Simulation summary

| Compound | Symmetry | Case | Theory | Average DOS within approximately ±0.4 eV of the Fermi level [states/eV per atom] |
|---|---|---|---|---|
| A15 V3Ir | - | - | HSEsol | 0.417 |
| YAuSi | P31m | Li substituting for Au, 1 in 9 | DFT-r2SCAN | 0.175 |
| Ti2TaNbAl10Hg2 | Pmm2, orthorhombic | pair in the close arrangement | HISS+SOC | 0.355 |
| Zr6ZnSb2 | P31m | neutral Zr vacancy (11-fold site), 27-atom cell | DFT-r2SCAN | 0.823 |